Computed values

1. Cs2WClBr5 (I4mm), neutral W-on-Br antisite (site 1 of 2), 36-atom cell: PBEsol average DOS within approximately ±0.4 eV of the Fermi level 0.699 states/eV per atom